DFT results

WInO (P-1, no. 2); r2SCAN; energy of formation: -0.98 eV/atom